Simulation summary

beta-Ga$_2$O$_3$ in C2/m, #12, zirconium-vacancy pair (ZrGa–VGa), 4-fold O-coordinated Ga site (mean distance 1.84 Å) and 4-fold O-coordinated Ga site (mean distance 1.84 Å), total magnetic moment 2 μB for q = +2 and 1 μB for q = +1 by DD-r2SCAN (remark: the same atoms are lower as another defect; one charge is never the lowest (negative U); the pair isn't bound at some charges; such values missed their lab check) => classical (Franck-Condon) emission energy for radiative electron capture at charge +2 0.91 eV, E$_{opt}$ (vertical), electron photoionization to the conduction band from charge +1 5.21 eV
2-atom Fe cluster on a single sheet of h-BN, best structure from the search, no reaction with the substrate by HSE06+D3(BJ)//r2SCAN+rVV10 (remark: the same calculation in r2SCAN+rVV10 missed its lab check) => −E$_{form}$ per atom of the adsorbed cluster, relative to isolated adatoms (positive = stable) 0.53 eV, detachment energy of one atom to an isolated adatom 1.07 eV, E$_b$/n relative to isolated gas-phase atoms (positive = bound) 0.57 eV
amorphous InGaZnO$_4$ with a low mass density of 5.24 g cm⁻³, In atom (neighbours O at 2.11, 2.13, 2.13, 2.16 and 2.21 Å; nearest metal Zn at 3.02 Å; 6.9 Å from the defect) at an O vacancy holding one H (charge 0; as H on metal; the missing O was bonded to 2 Ga and 1 Zn; nearest metals Ga at 1.8 Å, Ga at 1.8 Å, In at 3.0 Å, Zn at 3.1 Å and Zn at 4.0 Å) by LAK on r2SCAN geometries (remark: a learned potential made the glass; this form is never the stable one in HSE06) => site-projected s spin magnetisation (PAW sphere) 0.001 electrons, p spin population ρ$_p$ inside the atom's PAW sphere 0.001 electrons, d-orbital spin population in the atom's PAW sphere 0.000 electrons
polar orthorhombic ZrO$_2$ (space group 29) with cation-site Eu at 12.5% and compensating O vacancies on 3.12% of the O sublattice, stress-free, one Zr$_{28}$Eu$_4$O$_{62}$ SQS, monodomain, 1 = long axis, 3 = polarization direction with fluorite as the nonpolar reference by LDA (remark: not checked against measurements; a more distorted form of the stress-free polar phase is lower; functionals disagree widely) => 33 component of the piezoelectric strain tensor d -5.4 pm/V, effective piezoelectric coefficient d33,f of a clamped film along c -1.02 pm/V
hexagonal TaSi$_2$ in P6$_2$22, #180, Ir dissolved, rich limits from the elemental reference phases or the onset of spontaneous vacancy formation, neglecting secondary compound phases by r2SCAN (remark: this method missed its lab check) => Q (V_Si mechanism, equilibrium, Ta-rich, from the most stable site) 1.92 eV, equilibrium E$_a$ for Si-vacancy-assisted diffusion from the ground-state site, Si-rich 3.53 eV
ordered Hf$_{0.5}$Zr$_{0.5}$O$_2$ in Cmmm, #65, calcium atom occupying a zirconium lattice site (CaZr) by HSE06 (remark: a further charge may be stable) => highest stable charge state 1 e, lowest stable charge state -2 e
B1 MgO, niobium atom occupying a magnesium lattice site (NbMg), net magnetization 2 μB (q = +1), 3 μB (q = 0) by HSE06 => ε(0/+) − E$_v$ 4.66 eV, donor ionization energy (0/+) 1.88 eV
gaseous SiCpMe2, name: (cyclopentadienyl)dimethylsilicon by binary-encounter-Bethe (BEB) theory on G0W0 levels//ωB97X-D3(BJ) (remark: not checked against measurements) => total electron impact ionisation cross-section at 50 eV 22.0 Å², total electron impact ionisation cross-section at 70 eV 22.8 Å², total electron impact ionisation cross-section at 100 eV 21.7 Å², total electron impact ionisation cross-section at 200 eV 16.7 Å², total electron impact ionisation cross-section at 500 eV 9.60 Å², total electron impact ionisation cross-section at 1000 eV 5.77 Å²
amorphous 2:1:2 indium-gallium-zinc oxide, O atom (bonded to 1 In, 1 Ga and 2 Zn; 3.31 Å from the defect) at an O vacancy with one H 3.5 Å away (charge -1; as H on metal; the missing O was bonded to 2 In and 1 Zn; the metals nearest to the vacant site are In at 1.6 Å, Zn at 1.7 Å, Zn at 1.8 Å, In at 3.6 Å and Zn at 4.0 Å) by HSE06 on r2SCAN geometries (remark: such values missed their lab check; a learned potential made the glass; metals trap two of the electrons, and in HSE06 such forms are almost never as stable as charge +1) => C_Q (e²qQ/h) of ¹⁷O 2.54 MHz
Ge(111) with a full monolayer of atomic H in atop positions, ordered monolayer of the alkyne C12H5F17 (Ge-H* + R-C≡CH → Ge-CH=CHR*, R = 1H,1H,2H,2H-perfluorodecyl) by BEEF-vdW on rev-vdW-DF2 geometries (remark: not checked against measurements; a small difference, which magnifies errors) => reaction energy per additional molecule as coverage goes from 2.41 to 2.89 nm⁻² (negative if favourable) -3.6 eV, reaction energy per additional molecule as coverage goes from 2.89 to 3.61 nm⁻² (negative if favourable) -2.2 eV
(001) surface of hydroxylated monoclinic ZrO$_2$, 7.5 bridging OH groups per nm², following adsorption of 3.7 HCl per nm², 1.07 nm² surface cell by r2SCAN+rVV10 => shift of the vacuum level from the unmodified surface, relative to the potential deep in the slab 1.30 eV
α-quartz SiO2(0001) with 9.7 geminal silanols per nm², Cl atom (bonded to Ta; Cl-Ta 2.26 Å) of intact adsorbed TaCl5, coverage 0.70 per nm² by HSE06 ΔSCF on r2SCAN+rVV10 geometries (remark: not checked against measurements) => Cl 2p3/2 core-level shift vs. the mean of the 5 Cl atoms bonded to Ta in gas-phase TaCl$_5$ -0.66 eV
gaseous PS2, name: phosphorus disulfide by binary-encounter-Bethe (BEB) theory on G0W0 levels//ωB97X-D3(BJ) (remark: not checked against measurements) => total electron impact ionisation cross-section at 70 eV 11.1 Å², total electron impact ionisation cross-section at 100 eV 10.2 Å², total electron impact ionisation cross-section at 200 eV 7.53 Å², total electron impact ionisation cross-section at 500 eV 4.16 Å², total electron impact ionisation cross-section at 1000 eV 2.46 Å²
5-layer WS$_2$ with AbA BcB CaC AbA CaC stacking, stacking sequence read from the bottom up, capital letters denote anions by rev-vdW-DF2 (remark: not checked against measurements; this method probably binds layers somewhat too strongly) => binding energy per interface between layers 22.55 meV/Å²
zinc-blende ZnS in F-43m, Ag on Zn's site next to interstitial H, charge 0, atom: S with 3 Zn at 2.29 to 2.31 Å and 1 Ag at 2.42 Å, 2.4 Å from the defect by r2SCAN => QTAIM atomic charge of S in the ground state -0.90 e, Δq$_{Bader}$(S) relative to the pristine bulk 0.04 e
subsurface interstitial N under the Al/Ni-terminated NiAl(110) surface, the most weakly bound atom of an adsorbed layer of 5.7 N atoms/nm² (4 per cell), with the others left on the surface, most stable site 2.15 to 4.3 Å deep by rev-vdW-DF2 (remark: this method missed its lab check on pure metals) => E − E(N on surface) 0.36 eV
GeSe (amorphous), reaction Ge-Se + H2 → Ge-H + H-Se of one molecule with one Ge-Se bond, site selected for a low-lying product state, Ge–Se distance 2.4 Å, first shell of 4 Se for the attacked Ge and 2 Ge for the leaving Se, Ge–Se–Ge = 94° by r2SCAN+rVV10 (remark: a learned potential made the glass) => calculated E$_{LUMO}$ − E$_{HOMO}$ at Γ for the starting cell without the molecule 0.94 eV, calculated zone-center band gap of the supercell with the intact molecule next to the reaction site 0.95 eV, calculated zone-center band gap of the transition-state supercell 0.87 eV, calculated E$_g$(Γ) of the product cell 0.93 eV
Se vacancy decorated with F near the amorphous Al$_2$O$_3$/monolayer WSe$_2$ interface, within 1L WSe$_2$, 1.6 Å away from interface no. 1 by TASK (remark: one site in one model; a metastable level in HSE06; the same calculation in HSE06 missed its lab check) => (+1/0) charge transition level above the VBM of monolayer WSe$_2$ 0.70 eV
zinc-blende Ge$_{0.5}$Si$_{0.5}$, sodium atom occupying a silicon lattice site (NaSi), ordered cell, neutral defect with 1 unpaired spin, defect density 1e20 cm⁻³ by HSE06 (partly with r2SCAN force constants) + T-matrix and Boltzmann transport (remark: the same calculation in r2SCAN missed its lab check; leaves out scattering by the defect's spin or reorientation; may not be converged in the phonon mesh; the change in the bonds probably reaches beyond the atoms calculated; rough, as its spin state depends on the k-points; the real, disordered material conducts heat much less well; rough, as an atom is too loosely held to be harmonic) => decrease in the lattice contribution to the thermal conductivity at 300 K 77 %, excess thermal resistivity at 300 K 26 m K/kW
bare InP(110) surface, O atom (bonded to H and C; donating an H bond to O) of intact adsorbed hexafluoroacetylacetone (enol), adsorbed at an areal density of 0.68/nm² by PBEsol ΔSCF on r2SCAN+rVV10 geometries (remark: not checked against measurements) => ΔE$_B$(O 1s) relative to O bonded to H and C in the free Hhfac molecule -3.24 eV
MoC in P-6m2, Sn on C's site by RPBE on r2SCAN geometries (remark: not checked against measurements) => solution energy of Sn relative to bulk Sn and diamond 8.15 eV
4-layer stack of MoSi2N4 in AbBcBbA CaAbAaC AbBcBbA BcCaCcB stacking, stacking sequence read from the bottom up, capital letters denote anions by optB86b-vdW (remark: not checked against measurements) => vdW gap d$_{vdW}$ between layers 1 and 2 from the bottom (atomic plane to atomic plane) 2.985 Å, vdW gap d$_{vdW}$ between layers 2 and 3 from the bottom (atomic plane to atomic plane) 2.984 Å, vdW gap d$_{vdW}$ between layers 3 and 4 from the bottom (atomic plane to atomic plane) 2.986 Å
reactant adduct in the vapor-phase ligand-exchange step Zr(CH$_3$)$_3$Cl + Al(CH$_3$)$_3$ → Zr(CH$_3$)$_4$ + Al(CH$_3$)$_2$Cl, multiplicity = 1 by ωB97X-D3(BJ) => Mayer bond order of the extra carbon–aluminum bond connecting the two reactant fragments 0.77, total Hirshfeld charge of the reactant 1 fragment -0.08 e
near-interface O vacancy in GeO$_2$/Ge(001), 5.1 Å into the amorphous GeO2 from interface 2, total charge 0, reaction: Ge-Ge + HF → Ge-F + H-Ge by r2SCAN + harmonic transition-state theory (remark: one path at one site in one model; may include a change elsewhere in the stack; only H's modes are counted, with one too many at the saddle; no tunnelling; not checked against measurements) => k$_H$/k$_D$ for the forward reaction at 125 °C 1.8, k$_H$/k$_D$ for the forward reaction at 400 °C 1.4, ratio of reverse rate constants for H and D, k$_r$(H)/k$_r$(D), at 125 °C 1.0, ratio of reverse rate constants for H and D, k$_r$(H)/k$_r$(D), at 400 °C 1.0
Si-O bond breaking by H2O in the water-solvated SiF$_3$-OSi(OH)$_3$ cluster model of SiO$_2$, associative pathway in pure water, 4 extra explicit H2O by LC-ωPBE-D3(BJ)/SMD//B3LYP-D4 (remark: this method missed its lab check) => ΔG‡(25 °C, largest rise from reactants or any earlier minimum) 40.2 kJ mol⁻¹, log10 of the Eyring rate constant per bond (s⁻¹) in pure water at 25 °C 5.7
amorphous indium-zinc oxide (5:1 In:Zn), O atom (bonded to 2 In and 2 Zn; 3.95 Å from the defect) at interstitial H (charge +1; as a hydroxyl; nearest metals In at 2.6 Å, In at 2.6 Å, In at 2.6 Å, In at 2.8 Å and Zn at 2.8 Å) by r2SCAN (remark: such values missed their lab check; a learned potential made the glass; includes a lasting rearrangement of the glass; the sign means little, as η is near 1) => C_Q (e²qQ/h) of ¹⁷O 2.50 MHz, EFG asymmetry parameter η 0.93
amorphous indium-zinc oxide (1:3 In:Zn), O atom (neighbours Zn at 1.99 Å (which has 4 O), Zn at 2.00 Å (4 O), Zn at 2.06 Å (4 O), In at 2.20 Å (4 O); 2.74 Å from the defect) at an O vacancy (charge +2; the missing O was bonded to 1 In and 3 Zn; nearest metals Zn at 2.3 Å, Zn at 2.3 Å, Zn at 2.5 Å, In at 2.5 Å and Zn at 3.1 Å) by r2SCAN with a full core hole (remark: such values missed their lab check; a learned potential made the glass; includes a lasting rearrangement of the glass) => O K-edge XANES onset shift (same atom, with defect minus without) -0.30 eV, ΔE$_{centroid}$ (O K-edge XAS, relative to the same atom without the defect) 0.08 eV
clean (111) surface of copper, surface Cu atom (bonded to 9 Cu, and to N of the adsorbate; 0.2 Å above the adsorbate-free surface's top heavy atom) beside intact adsorbed As(NMe2)3, adsorbed at an areal density of 1.14/nm² by r2SCAN ΔSCF on r2SCAN+rVV10 geometries (remark: its lab check passed, but had no case like this) => Cu 2p3/2 binding energy (referenced to the Fermi level, calibrated to one measured line) 932.50 eV, E$_B$(Cu 2p3/2) − E$_B$(substrate Cu 2p3/2) -0.31 eV, ΔBE_initial(Cu 2p3/2) vs. substrate peak -0.29 eV, core-hole screening contribution to the Cu 2p3/2 BE shift relative to the substrate signal -0.02 eV
AlBr$_2$(N(CH$_3$)$_2$) adsorbed on Al-terminated D0₂₃-ZrAl$_3$(110) by rev-vdW-DF2 => ΔE$_{ZPE}$ upon adsorption 0.02 eV, total net Bader charge summed over the adsorbate atoms -1.14 e, ΔWF on adsorption, 1.47 nm² per adsorbate 0.13 eV, maximum harmonic vibrational wavenumber of the adsorbate 3006 cm^-1
interstitial O near the interface of amorphous Al2O3 on amorphous SiO2, 2.6 Å into the amorphous Al2O3 from interface 1, bonded to 1 Al + 1 Si at charge +1, bonded to 1 Al + 1 Si at charge -2, Fermi level at the VBM of amorphous Al2O3, against O2 molecules by HISS (remark: one site in one model; includes a wider rearrangement of the stack; the defect moves or rebonds away from this site; not converged with the cell's size; an unsure charge correction; its depth differs with its charge; not checked against measurements) => formation energy of the defect with charge q = -2 4.90 eV
an extra N atom in amorphous Ta50C25N25, in one cell, at the most stable site, with nearby atoms Ta 2.10, Ta 2.14, Ta 2.15, Ta 2.19, Ta 2.25 Å away by r2SCAN (remark: a learned potential made the glass) => N vibrational frequency (frozen host, lowest of three modes) 467 cm^-1, ν$_2$ of N (fixed host, ν$_1$ ≤ ν$_2$ ≤ ν$_3$) 588 cm^-1, wavenumber of the highest of three localised nitrogen modes in a rigid host 645 cm^-1
cubic ordered Ga$_{0.25}$Al$_{0.75}$P in P$\bar{4}$3m, #215, barium atom occupying a gallium lattice site (BaGa), chemically ordered alloy by r2SCAN => Ba–P nearest-neighbour bond length for charge 0 2.86 Å, Ba displacement from the ideal lattice site, charge state 0 0.68 Å, Ba–P nearest-neighbour bond length for charge -1 2.90 Å, Ba displacement from the ideal lattice site, charge state -1 0.39 Å